r2SCAN+rVV10 predicts that AgCuBr<sub>4</sub> in C2/c, no. 15 has a nearest neighbours (Cu–Br) of 2.40 Å and a nearest neighbours (Ag–Br) of 2.57 Å.